{"compound": "clean Cu(100) surface", "system": "surface Cu atom (bonded to 8 Cu, and to In of the adsorbate; level with the adsorbate-free surface's top heavy atom; one of 2 alike) beside reacted InMe3 (split into CH3In (on Cu) and 2 × CH3 (on Cu)), θ = 0.99 nm⁻²", "method": "r²SCAN on r²SCAN+rVV10 geometries", "remark": "other products may be lower", "ground-state Bader charge of Cu [e]": -0.09, "Q_Bader of Cu (final state, incl. core-hole charge) [e]": 0.38, "difference between the highest and lowest initial-state Cu 2p3/2 shifts of like atoms [eV]": 0.13}
{"compound": "(Zn, Si) co-doped layered hexagonal Al0.75Sc0.25N with 4.17% Zn and 4.17% Si on the cation sites, layers held flat", "system": "fully relaxed, single Al32Sc12Si2Zn2N48 SQS", "method": "HSE06 on r²SCAN+rVV10 geometries", "remark": "not checked against measurements", "ΔE_VBM with respect to the wurtzite phase (aligned at anion sites) [eV]": 0.88, "ΔEc relative to wurtzite (anion-aligned) [eV]": -0.17}
{"compound": "atomic H adsorbed on Al-terminated γ-TiAl(110) precovered with 3.7 CH3CH(CH3)O per nm²", "system": "1.37 nm² cell", "method": "RPBE//rev-vdW-DF2", "remark": "the same calculation in rev-vdW-DF2 missed its lab check on clean surfaces; the search may have missed a lower arrangement of the layer", "reaction energy of formation from gaseous H2 [eV]": -0.56, "shift in adsorption energy vs. the clean surface (positive if weaker) [eV]": -0.16}
{"compound": "near-interface oxygen vacancy in a-La2O3/a-SiO2", "system": "3-coordinated site (all La) in amorphous La2O3, 5.8 Å away from interface 2", "method": "HSE06", "remark": "one site in one model; the glass itself may hold the carrier; a lower structure may be missing; this method missed its lab check; includes rebonding", "vertical CTL (+2 → +1) referenced to the VBM of a-La2O3 [eV]": 4.74, "Franck-Condon relaxation energy in charge state +1 after the vertical transition from +2 [eV]": 0.84, "vertical CTL (+1 → +2) referenced to the VBM of a-La2O3 [eV]": 2.87, "Franck-Condon relaxation energy in charge state +2 after the vertical transition from +1 [eV]": 1.03, "total mass-weighted displacement, +2/+1 [amu^½ Å]": 6.2}
{"compound": "amorphous In-Ga oxide (In:Ga = 1:5)", "system": "O atom (neighbours Ga at 1.84 Å (which has 4 O), Ga at 1.85 Å (4 O), Ga at 1.97 Å (5 O); 2.57 Å from the defect) at an O vacancy holding one H (charge +1; as H on metal; the missing O was bonded to 3 Ga; nearest metals Ga at 2.0 Å, Ga at 2.1 Å, Ga at 2.2 Å, In at 3.5 Å and In at 3.7 Å)", "method": "r²SCAN ΔSCF", "remark": "not checked against measurements; a learned potential made the glass; without the cell's charged background, about 0.2 eV higher per unit of positive charge", "ΔEB(O 1s) with respect to the pristine-film O average [eV]": 0.58}
{"compound": "thermal ALD of Ni2Si on Ni-terminated δ-Ni2Si(100) (b < a < c setting) using Ni(CH2CHCH2)2 followed by Si2H6", "system": "doses: 10 Pa for 2 s then 100 Pa for 10 s, with 5 s purges", "method": "a mean-field microkinetic model on r²SCAN+rVV10//rev-vdW-DF2 (worse than guessing on published processes)", "remark": "this model missed its lab check; growth from the precursor alone may be false; the precursor already loosens a ligand as it lands; the model has no sink for the precursor's carbon, so any that stays limits growth; saturation is unsure, as dense layers rebuild the surface; unlimited, CVD-like growth from an endless supply of gas, off the film's composition, with solid C favoured; the amount may depend on the film's assumed reach", "net growth per cycle (GPC) of Ni at 300 °C [atoms/nm²]": 400, "net growth per cycle (GPC) of Si at 300 °C [atoms/nm²]": 800}
{"compound": "CH3CH(ads) → CH3(ads) + CH(ads) on NiAl(100) with Al termination", "method": "harmonic transition-state theory on RPBE//rev-vdW-DF2", "log₁₀ of the forward rate constant kf (s⁻¹) at 200 °C": -7.0, "log₁₀ of the forward rate constant kf (s⁻¹) at 300 °C": -3.4, "log₁₀ of the forward rate constant kf (s⁻¹) at 400 °C": -0.9, "log10 of the backward rate constant in site⁻¹ s⁻¹ at 300 °C and unit coverages": -9.0}
{"compound": "a 3-atom Bi cluster on monolayer 1T-SnS2", "system": "lowest form found, unreacted with the surface", "method": "r²SCAN+rVV10", "remark": "this method missed its lab check; the intact adatom is only metastable", "binding energy per atom relative to isolated adatoms (positive = bound) [eV]": 1.24, "reaction energy for cluster(N) → cluster(N−1) + isolated adatom, all adsorbed [eV]": 2.31}
{"compound": "dissociation of adsorbed SiH2Cl2 into adsorbed SiHCl2 and H on the Si-terminated C54-TiSi2(111) surface precovered with 10.3 CH3/nm²", "system": "cell cross-section 1.36 nm^2", "method": "harmonic transition-state theory on r²SCAN+rVV10//rev-vdW-DF2", "remark": "the same calculation in rev-vdW-DF2 missed its lab check on clean surfaces' barriers; the surface itself rearranges; the layer rearranges into a lower form than its reference; an adsorbed state may be short-lived; the layer has a lower arrangement that the search missed; counts from the reactant's rearranged layer; may include a further rebuilding of the surface; the barrier may be too low, as DFT didn't follow the whole path", "log₁₀ of the forward rate constant kf (s⁻¹) at 200 °C": -7.6, "log₁₀ of the forward rate constant kf (s⁻¹) at 300 °C": -4.1, "log₁₀ of the forward rate constant kf (s⁻¹) at 400 °C": -1.6}
{"compound": "HfO2 (orthorhombic, Pca21, polar) with 3.12% of the anions replaced by N and 3.12% by H", "system": "fully relaxed Hf32O60N2H2 supercell", "method": "LDA", "remark": "not checked against measurements", "K_VRH [GPa]": 239, "Hill-averaged shear modulus [GPa]": 116}
{"compound": "amorphous Al2O3 with a surface OH density of 7.2 nm⁻²", "system": "Mo atom (bonded to 5 Cl, and to O of the surface) of intact adsorbed MoCl5, θ = 0.90 nm⁻²", "method": "r²SCAN on r²SCAN+rVV10 geometries", "remark": "one small patch, and a learned potential made the glass; the surface is metastable, as it has a lower form; less sure, as electrons probably drifted into a level that the hole pulls down", "Q_Bader of Mo (final state, incl. core-hole charge) [e]": 1.79, "local spin moment of Mo in the presence of the core hole [μB]": 0.87, "change in adsorbate Bader electron population from the ground state to the core-hole state (overestimates electron transfer)": 0.42}
{"compound": "sinoite (disilicon dinitride oxide)", "system": "Ni atom occupying a Si lattice site (Ni_Si), charge -2, spin 1, about C1 symmetry, nucleus: N with 2 Si at 1.65 Å and 1 Ni at 1.95 Å, 1.95 Å from the atom with the most spin, mean of 2 alike", "method": "HSE06", "¹⁴N principal hyperfine coupling constant (smallest in magnitude) [MHz]": 9.43, "¹⁴N HFC principal value Aii (second largest in magnitude) [MHz]": 9.90, "A(¹⁴N) principal value (largest in magnitude) [MHz]": 14.5, "core contribution to A_iso(¹⁴N) [MHz]": -1.05}
{"compound": "beta-trisilicon tetranitride", "system": "B–Si defect pair (B_Si–Si_N), 3-fold Si-coordinated N site, mean distance 1.73 Å, total magnetic moment 0 μB for q = +2 and 1 μB for q = +1", "method": "r²SCAN + one-dimensional multiphonon theory with HSE06 coupling", "remark": "from an extrapolated curve; other routes probably dominate; such values missed their lab check badly, and real capture can be far faster", "direct non-radiative multiphonon capture cross-section for electrons at 300 K, defect initially in charge state +2 [cm²]": 3.7e-24}
{"compound": "hafnon (hafnium orthosilicate)", "system": "La–Y defect pair (La_Hf–Y_Hf), charge 0, spin 1, about C1 symmetry, nucleus: La with 8 O at 2.29 to 2.48 Å, part of the defect, 4.84 Å from the atom with the most spin", "method": "DD-PBE0 on HSE06 geometries", "remark": "the defect's images may have set the spin's place; the isotropic part lacks core polarization", "¹³⁹La isotropic hyperfine coupling constant [MHz]": 24.2, "b(¹³⁹La) (A∥ = a_iso + 2b) [MHz]": 15.7}
{"compound": "zinc-blende SiGe", "system": "S atom occupying a Si lattice site (S_Si), an ordered alloy, charge +1, spin 1/2, about Td symmetry, nucleus: Ge with 4 Si at 2.40 to 2.41 Å, 3.83 Å from the atom with the most spin, mean of 12 alike", "method": "PBEsol on HSE06 geometries", "Voronoi spin population of the atom [electrons]": 0.010}
{"compound": "a Ga vacancy near the interface of Al2O3 on As-terminated In0.5Ga0.5As(001)", "system": "2.4 Å into the In0.5Ga0.5As from interface 2, the lower As-terminated (001) face of In0.5Ga0.5As against Al2O3, at a site bonded to 4 As", "method": "HSE06", "remark": "one site in one model; one charge is only metastable; the defect moves or rebonds away from this site; not converged with the cell's size; this method missed its lab check; includes rebonding", "total mass-weighted displacement, -1/-3 [amu^½ Å]": 32.6}
{"compound": "monoclinic HfO2(-111) hydroxylated to 2.3 bridged and 2.3 terminal OH groups/nm²", "system": "surface O atom (bonded to Hf, and to Sb of the adsorbate; accepting an H bond from O; level with the adsorbate-free surface's top heavy atom) beside the adsorbed product of the step O-H* + Sb(NMe2)3 → O-Sb(NMe2)2* + HNMe2, θ = 0.76 nm⁻²", "method": "r²SCAN ΔSCF on r²SCAN+rVV10 geometries", "remark": "its lab check passed, but had no case like this; the product may have lower forms", "ΔBE_initial(O 1s) vs. substrate peak [eV]": 0.15}
{"compound": "clean NiSi(010) (Pnma setting, b the shortest axis)", "system": "N atom (bonded to 2 C and Zr, and to Si of the surface; one of 2 alike) of intact adsorbed ZrCp(NMe2)3, θ = 0.44 nm⁻²", "method": "r²SCAN+rVV10", "remark": "the thin slab distorts; the surface is metastable, as it has a lower form; partly dissociated, with a bond stretched by over 18%", "d_min(N–C) [Å]": 1.47, "length of the longest nitrogen–carbon bond [Å]": 1.48, "N-Zr bond distance [Å]": 2.62, "length of the N-Si bond to the substrate [Å]": 1.84, "z − z(top heavy atom of the adsorbate-free surface) [Å]": 1.9}
{"compound": "amorphous ternary oxide containing gallium and zinc in a mole ratio of 5 to 1", "system": "H atom (of a hydroxyl; nearest O at 0.982 and 1.88 Å; its O has Ga at 1.90 Å (which has 4 O), Ga at 2.04 Å (5 O)) at interstitial H (charge +1; as a hydroxyl; nearest metals Ga at 2.3 Å, Ga at 2.4 Å, Ga at 2.6 Å, Zn at 2.6 Å and Ga at 3.1 Å)", "method": "r2SCAN", "remark": "such values missed their lab check, which had only other elements; a learned potential made the glass", "NQCC C_Q for ²H [MHz]": 0.240, "quadrupolar asymmetry": 0.10}
{"compound": "m-zirconium oxide", "system": "Mg–Ta defect pair (Mg_Zr–Ta_Zr), charge state -1", "method": "r2SCAN", "remark": "such values missed their lab check", "initial-state O 1s ΔBE referenced to the defect-free host (1 atom, distance to defect center 3.1 Å, algebraic minimum over 2 nonequivalent sites at that distance) [eV]": -0.68, "initial-state chemical shift of the oxygen 1s binding energy, referenced to the perfect lattice, for the atom with the higher value of 2 distinct kinds lying 3.1 Å from the centre of the defect [eV]": 0.14, "initial-state O 1s ΔBE referenced to the defect-free host (1 atom, distance to defect center 3.2 Å, algebraic minimum over 2 nonequivalent sites at that distance) [eV]": -0.60, "initial-state chemical shift of the oxygen 1s binding energy, referenced to the perfect lattice, for the atom with the higher value of 2 distinct kinds lying 3.2 Å from the centre of the defect [eV]": -0.01, "initial-state ΔBE(O 1s) vs. defect-free crystal (single atom at r = 3.8 Å from defect center) [eV]": 0.05, "initial-state ΔBE(O 1s) vs. defect-free crystal (single atom at r = 3.9 Å from defect center) [eV]": -0.46}
{"compound": "O-terminated TiN(111) (a full O layer at the next N sites) with H on 1/3 of the O atoms", "system": "band of the O-H stretch of hydrogen-bonded OH bonded to three Ti (the lower in wavenumber of 2 such; one mode per cell) at the reacting site after the step O-H* + MoO2Cl2 → O-MoO2Cl* + HCl, supercell cross-section 0.9 nm²", "method": "r²SCAN+rVV10", "remark": "such values missed their lab check in r2SCAN+rVV10; an idealized termination; the product may have lower forms; rough for a hydrogen-bonded group", "anharmonic frequency (Morse estimate) [cm⁻¹]": 3186}
{"compound": "α-cristobalite SiO2(101) at a hydroxyl coverage of 4.9 nm⁻² (one OH per silanol Si)", "system": "reaction In-O-H* + SiH3(NiPr2) → In-O-SiH3* + HNiPr2 (next cycle's ligand exchange; following O-H* + InMe3 → O-InMe2* + CH4 and then O-InMe2* + H2O → O-InMe(OH)* + CH4 and then O-InMe(OH)* + H2O → O-In(OH)2* + CH4; the grafted In is bonded to one O and one OH of the surface), slab area 1.63 nm² per cell", "method": "rev-vdW-DF2//r²SCAN+rVV10", "remark": "not checked against measurements; other bonds change too; the starting surface has a lower form", "ΔE from infinitely separated reactants to infinitely separated products [eV]": -0.62, "energy of reaction with all products still adsorbed, relative to the isolated reactants [eV]": -1.95, "energy of desorption of the volatile reaction product [eV]": 1.33}
{"compound": "amorphous In-Ga-Zn oxide (In:Ga:Zn = 3:2:1)", "system": "O atom (neighbours In at 2.13 Å (which has 5 O), In at 2.29 Å (5 O), In at 2.32 Å (6 O), In at 2.33 Å (5 O); 2.4 Å from the defect) at an O vacancy (charge 0; the missing O was bonded to 3 In; nearest metals In at 1.9 Å, In at 1.9 Å, In at 2.5 Å, In at 3.0 Å and Ga at 3.4 Å)", "method": "LAK with a full core hole on r²SCAN geometries", "remark": "such values missed their lab check; a learned potential made the glass", "O K-edge absorption onset shift relative to the same atom without the defect [eV]": -0.32, "O K-edge absorption centroid shift relative to the same atom without the defect [eV]": -0.34}
{"compound": "rutile TiO2 with 2 In for Ti and 1 Mo for Ti in 16 formula units", "system": "lowest arrangement found, stress-free, space group P1, the ideal rutile cell's axes a ≤ b, single domain at 0 K and fixed strain", "method": "r²SCAN+rVV10 with PBEsol's Born charges and ε∞", "remark": "this method missed its lab check; the rutile cell can't hold a distortion that may lower it; undoped rutile TiO2 comes out much too soft", "minimum eigenvalue of the total (electronic + ionic) dielectric tensor": 52.3, "principal static dielectric constant ε2 (ε1 ≤ ε2 ≤ ε3)": 116, "maximum principal static relative permittivity": 186}